Compound; Space group; Case; Functional; Remark; Result
p(2×2) asymmetric-dimer phase of clean Si0.5Ge0.5(100); -; Cl atom (bonded to Si, and to Si of the surface) of intact adsorbed SiMe3Cl, at a coverage of 0.82/nm²; r2SCAN ΔSCF on r2SCAN+rVV10 geometries; "not checked against measurements; one random arrangement of the alloy; at best metastable, as a reacted form is lower"; "Cl 2p3/2 binding energy shift relative to Cl bonded to Si in gas-phase trimethylchlorosilane -0.10 eV; initial-state part of the Cl 2p3/2 shift (relative to Cl bonded to Si in gaseous SiMe3Cl) 2.21 eV; final-state (screening) part of the Cl 2p3/2 shift (relative to Cl bonded to Si in gaseous SiMe3Cl) -2.31 eV"
amorphous SiO2 with 4.1 OH per nm²; -; "reaction O-H* + O-Ti(OEt)3* → (O)2Ti(OEt)2* + EtOH (later ligand exchange; following O-H* + Ti(OEt)4 → O-Ti(OEt)3* + EtOH; the grafted Ti is bonded to one O of the surface), 1.45 nm² cell"; HSE06-D3(BJ)//r2SCAN+rVV10; "not checked against measurements; one patch of a glass that a learned potential made"; reaction energy to the infinitely separated products, at the most favorable site found 0.92 eV
electron-attachment-induced CO loss from gas-phase Fe(CO)4(N2) giving Fe(CO)3(N2)⁻; -; -; r2SCAN-D4//ωB97X-D3(BJ); "not checked against measurements; the double hybrid and the other functionals disagree"; reaction threshold energy from thermochemistry at 0 K -0.78 eV
ZrO2(-111) (monoclinic, clean surface); -; "surface Zr atom (bonded to 6 O, and to Co of the adsorbate; 1.1 Å below the adsorbate-free surface's top heavy atom) beside intact adsorbed CoCp(CO)2, at a coverage of 0.75/nm²"; r2SCAN on r2SCAN+rVV10 geometries; -; ground-state partial charge on Zr from Bader analysis 2.62 e
sapphire (Al2O3); -; Rh_{i} defect, charge 0, spin 1/2, about C1 symmetry, nucleus: O with 4 Al at 1.89 to 2.01 Å and 1 Rh at 2.41 Å, 2.41 Å from the atom with the most spin; HSE06; the sign means little, as η is near 1; "nuclear quadrupole coupling constant of ¹⁷O -1.57 MHz; EFG asymmetry parameter η 0.97"
atomic La incorporated interstitially in silicon-rich a-SiN:H ([H] = 13 at.%); -; net charge +2, Fermi energy at midgap, cell average over ground-state sites; HSE06 on r2SCAN geometries; "not checked against measurements; the glass is a bond-switching model; charge or spin leaves the guest in some cells"; solution energy referenced to the isolated La atom -3.82 eV
atomic F on tetragonal-phase WSi2(112), Si termination, precovered by 12.1 F per nm²; -; 1.24 nm² of surface per periodic cell; rev-vdW-DF2; "this method missed its lab check on clean surfaces; the surface itself rearranges; the layer has a lower arrangement that the search missed; the search may have missed a lower arrangement of the layer; may include a further rebuilding of the surface"; "E_ads (negative if bound) -4.75 eV; adsorption energy difference from the bare surface (positive if weaker) 0.91 eV"
RuTi; Pm-3m; Pd migration by the vacancy mechanism, on Ti's site, paired with a vacancy of Ti; optB86b-vdW on r2SCAN geometries; "not checked against measurements; may not be converged with the cell's size"; impurity–vacancy binding energy (positive if attractive) -0.41 eV
a 3-atom Nb cluster on hydroxylated monoclinic HfO2(-111), with 2.3 terminal OH and 2.3 bridging OH per nm²; -; unreacted with the surface; rev-vdW-DF2; "the same calculation in r2SCAN+rVV10 missed its lab check; may include a change of the surface itself; rests on an intact structure that is metastable against reacting with the surface"; ΔE(upright or heaped − flat-lying) 0.73 eV
interface model 3 of SiO2 on Si(001); -; Si dangling bond (backed by three Si, a centre of the Pb family) near the interface, 0.9 Å into the Si from interface 1, total charge 0, reaction: Si-F → bare Si + F in a nearby bond; RPBE + transition-state theory with a kT/h prefactor; "one path at one site in one model; more than one step, with one saddle converged; a lower spin state wasn't relaxed; not checked against measurements"; "log10(forward rate / 1 s⁻¹) at 125 °C -25.2; log10(forward rate / 1 s⁻¹) at 400 °C -9.4; log10 of the reverse rate per second at 125 °C -1.8; log10 of the reverse rate per second at 400 °C 4.5"
surface-fluorinated bixbyite Y2O3(111) (F coverage: 3.1 atoms/nm²); -; reaction Y(OCH3)* + F* + Si(CH3)3(OCH3)(g) → Y(OCH3)2* + SiF(CH3)3(g) at a top Y atom (originally bonded to 3 O and 3 F), simulation cell with a 1.94 nm² cross-section parallel to the surface; RPBE//r2SCAN+rVV10; not checked against measurements; ligand-uptake reaction energy 0.18 eV
amorphous gallium-zinc oxide (5:1 Ga:Zn); -; "Ga atom (bonded to 5 O; 3.65 Å from the defect) at an O vacancy (charge 0; the missing O was bonded to 3 Ga and 1 Zn; nearest metals Ga at 1.6 Å, Ga at 1.8 Å, Ga at 2.1 Å, Zn at 2.7 Å and Ga at 3.5 Å)"; LAK on r2SCAN geometries; "such values missed their lab check; a learned potential made the glass"; gallium-71 quadrupolar coupling C_Q 14.9 MHz
(0001)-oriented wurtzite Al0.67Sc0.33N between shorted (110)-oriented molybdenum electrodes; -; 8 cation planes thick, ordered alloy with zigzag chains of the rarer cation, at -1% biaxial strain, bcc Mo strained to fit the film, abrupt single-domain model; PBEsol on r2SCAN+rVV10 geometries; "the same calculation in r2SCAN+rVV10 missed its lab check; the electrode is strained by up to 5.3%; includes any change in the interface's bonding"; electron barrier change ΔΦ_n upon polarization switching (away from the electrode minus toward it) 0.09 eV
cyclo-CCH(O)CHCHCH adsorbed on Cu(111); -; -; RPBE//rev-vdW-DF2; the same calculation in rev-vdW-DF2 missed its lab check; E_form (ref. H2O(g), CH4(g), H2(g)) 9.26 eV
amorphous oxide with a metal composition of In:Ga:Zn = 3:2:1; -; "In atom (neighbours O at 2.07, 2.16, 2.18, 2.29, 2.30 and 2.33 Å; nearest metal In at 3.29 Å), sample 6, generated by quenching, no defect introduced"; HSE06 ΔSCF on r2SCAN geometries; "not checked against measurements; a learned potential made the glass"; In 3d XPS binding energy shift vs. the mean over In atoms in the defect-free film -0.10 eV
the aqueous cleavage of the Ti-N bond of TiF3-NHTi(OH)3 (a cluster model of the oxidised surface of a nitride of Ti) by water; -; 3 further explicit waters, in pure water, hydrolysis; ωB97M-V/C-PCM//B3LYP-D4; "this method missed its lab check; includes the metal's uptake of water; the metal may hold too few waters; forms with a further bridge, which can be much lower, were left out"; "ΔG(separated reactants → reactant complex) at 25 °C -93.5 kJ mol⁻¹; free energy change from the separate reactants to the Ti-N bond-breaking transition state at 25 °C -62.4 kJ mol⁻¹; Gibbs free energy change from the separated reactants to the product complex at 25 °C -151.4 kJ mol⁻¹"
amorphous-phase LaAlO3; -; reaction Al-O + NH3 → Al-NH2 + H-O of one molecule with one Al-O bond, single typical site, bond length 1.76 Å, target Al coordination: 4 O, leaving O coordination: 2 Al and 1 La, angles to the bond at O: 120°, 134°; r2SCAN on r2SCAN+rVV10 geometries; "not checked against measurements; a learned potential made the glass; other bonds change too; the search is unsure in glasses with a metal"; pre-reaction complex (PRC) formation energy from the free gas molecule and the empty glass host 2.03 eV
Si-doped Zn2SnO4 (P4122) with 6.25% of the Sn sites substituted (7.7×10²⁰ cm⁻³); -; periodic neutral impurities, r2SCAN lattice of the undoped host, spin-orbit coupling neglected; LAK on r2SCAN geometries; not checked against measurements; "doping-induced valence band edge shift (aligned at the host cores) 0.016 eV; fraction of spectral weight preserved at the valence band edge 98 %; Si share of the VB edge 0.0 %; energy shift of the bottom of the conduction band on doping, with the cores of the host atoms lined up 0.006 eV; Bloch spectral weight of the CB edge 100 %; proportion of the CBM wavefunction residing on Si 0.7 %"
GaN; -; Cd_{Ga}-S_{N} complex, charge +1, spin 1/2, about C1 symmetry, nucleus: Ga with 4 N at 1.92 to 1.96 Å, 5.21 Å from the atom with the most spin; r2SCAN on HSE06 geometries; "the isotropic part lacks core polarization; in a test radical the isotropic part was over 25% off the all-electron value"; "isotropic hyperfine parameter a(⁶⁹Ga) -33.8 MHz; axial hyperfine coupling constant b of ⁶⁹Ga (with A∥ = a + 2b) 2.70 MHz"
the transition state of the gas-phase ligand exchange Si(CH3)(OCH3)3 + Al(CH3)3 → Si(CH3)2(OCH3)2 + Al(CH3O)(CH3)2; -; singlet path; ωB97X-D3(BJ); -; "distance between the Al and O atoms of the bond being made 1.81 angstrom; Mayer bond order of the forming Al-O bond 0.65"
otherwise hydrogen-covered silicon (001)-(2×1) surface with SB steps in the rebonded configuration; -; reaction CH3* + H* → CH4(g) (recombinative desorption) at the two atoms of the upper terrace's last dimer (Si-CH3 and Si-H), cell cross-section 4.73 nm² parallel to the surface; transition-state theory on RPBE//r2SCAN+rVV10; "r2SCAN+rVV10 missed its lab check on barriers; a bare dimer is flat rather than buckled in some state"; "decadic logarithm of the kinetic constant for passing over the barrier, k in s⁻¹, at 400 °C -6.5; decadic logarithm of the kinetic constant for passing over the barrier, k in s⁻¹, at 600 °C -1.9; decadic logarithm of the kinetic constant for passing over the barrier, k in s⁻¹, at 800 °C 0.9; decadic logarithm of the kinetic constant for passing over the barrier, k in s⁻¹, at 1000 °C 2.9"
amorphous oxide with a metal composition of In:Ga:Zn = 1:3:2; -; "O atom (bonded to 2 Ga and 1 Zn; 3.85 Å from the defect) at an O vacancy holding one H (charge +1; as H on metal; the missing O was bonded to 3 Ga; nearest metals Ga at 1.8 Å, Ga at 1.8 Å, Ga at 3.3 Å, Ga at 3.4 Å and Ga at 3.4 Å)"; LAK on r2SCAN geometries; "such values missed their lab check; a learned potential made the glass"; ¹⁷O quadrupole coupling constant (C_Q) 5.14 MHz
heterostructure of Al2O3 on 4H-SiC with (0001) substrate orientation; -; "Al atom (bonded to 4 O at 1.71 to 1.78 Å; 3.0 Å from the defect's centre; 5.8 Å into the amorphous Al2O3 from the interface at the Si face (0001) of 4H-SiC) at an O vacancy (charge +2; 2.9 Å into the amorphous Al2O3 from the interface at the Si face (0001) of 4H-SiC) in a stack"; r2SCAN ΔSCF on HSE06 geometries; "atoms' shifts narrowly missed their lab check; one small model of the interface; includes a wider rearrangement of the stack; atoms move off their sites; the frozen core made Al's shifts 12% off in test molecules"; Al 2p core-level shift relative to the same atom in the defect-free structure 0.25 eV
single Ta atom adsorbed on Rh(111) at a biaxial strain of −3%; -; -; r2SCAN+rVV10; "not checked against measurements; the slab's magnetism may be an artefact"; minimum activation energy for surface diffusion by hopping 0.329 eV
AlN; -; Be_{Al}-Mg_{Al} complex, charge -1, spin 1/2, about Cs symmetry, nucleus: N with 4 Al at 1.88 to 1.90 Å, 2.92 Å from the atom with the most spin, mean of 2 alike; HSE06; -; "¹⁴N HFC principal value A_ii (lowest in magnitude) -0.23 MHz; nitrogen-14 hyperfine interaction tensor eigenvalue with the middle absolute value -0.27 MHz; largest-magnitude principal component of the nitrogen-14 hyperfine interaction 5.18 MHz; core-polarization correction to the ¹⁴N Fermi-contact hyperfine coupling -1.66 MHz"
MoBr3–Br bond-breaking step MoBr4* → MoBr3* + Br* on Si-terminated Mo3Si(110) with 3.7 N(CH3)2 nm⁻² preadsorbed; -; 1.35 nm² of surface per periodic cell; harmonic transition-state theory on r2SCAN+rVV10//rev-vdW-DF2; "the same calculation in rev-vdW-DF2 missed its lab check on clean surfaces' barriers; the layer rearranges into a higher form than its reference, and a lower one may exist; the search may have missed a lower arrangement of the layer; may be too fast, as any rise to the separated fragments isn't counted"; "log10(k_1/s⁻¹), forward step, T = 200 °C 10.2; log10(k_1/s⁻¹), forward step, T = 300 °C 10.5; log10(k_1/s⁻¹), forward step, T = 400 °C 10.8"
wurtzite Al0.67Sc0.33N (0001) film on a Mo(110) bottom contact and under a W(110) top contact, electrodes shorted; -; 8 cation planes thick, ordered alloy with zigzag chains of the rarer cation, bcc Mo and bcc W strained to fit the film, abrupt single-domain model, polarized toward the top interface, at the interface that the polarization points toward; r2SCAN+rVV10; not checked against measurements; "interfacial Al–W contact density (Al in the film, W in the electrode) 19.3 per nm²; d_min(Al_film–W_electrode) 2.77 angstrom; average Al(film)–W(electrode) contact distance 3.03 angstrom; interfacial Sc–W contact density (Sc in the film, W in the electrode) 18.1 per nm²; d_min(Sc_film–W_electrode) 2.78 angstrom; average Sc(film)–W(electrode) contact distance 3.53 angstrom"
insertion reaction TaI5 + SiHCl → Ta(SiHClI)I4 in the gas phase; -; -; r2SCAN-D4//ωB97X-D3(BJ); "the same calculation in ωB97M-V missed its lab check on transition metals' reaction enthalpies; the bond is only partly broken in the product"; ΔH_rxn at 298 K -193.3 kJ mol⁻¹
reaction Hf(NH2)Cp2Cl* → Hf(NH2)Cp2* + Cl* on Hf/N-terminated HfN(100); -; -; harmonic transition-state theory on rev-vdW-DF2; this method missed its lab check on barriers; "log10(k_1/s⁻¹), forward step, T = 200 °C 9.9; log10(k_1/s⁻¹), forward step, T = 300 °C 10.3; log10(k_1/s⁻¹), forward step, T = 400 °C 10.7"
V2AlC; P63/mmc; B migration by the interstitial mechanism, at the highest saddle for diffusion within the (001) plane, B next to 4 Al and 2 V; r2SCAN; -; "shortest boron-aluminum distance 1.99 angstrom; shortest boron-vanadium distance 2.20 angstrom; shortest distance from B to any Al site of the undistorted host lattice 1.44 angstrom; site-to-site distance d for the B jump 1.66 angstrom"
SiH3N(CH3)2 adsorbate on the Si termination of TaSi2(10-12) with an existing N(CH3)2 adlayer (3.9 N(CH3)2 nm⁻²); -; 1.53 nm² of surface per periodic cell; RPBE//rev-vdW-DF2; "the same calculation in rev-vdW-DF2 missed its lab check on clean surfaces; an adsorbed state may be short-lived; it may split as it lands; it binds differently on the clean surface"; adsorption energy difference from the bare surface (positive if weaker) 0.83 eV
amorphous oxide with a metal composition of In:Ga:Zn = 2:3:1; -; "O atom (bonded to 2 In and 1 Ga; 3.11 Å from the defect) at interstitial H (charge +1; as a hydroxyl; nearest metals Ga at 2.6 Å, In at 2.7 Å, In at 2.7 Å, Zn at 3.2 Å and Ga at 3.2 Å)"; r2SCAN; "such values missed their lab check; a learned potential made the glass; includes a lasting rearrangement of the glass"; "¹⁷O quadrupole coupling constant (C_Q) 5.22 MHz; EFG asymmetry parameter η 0.17"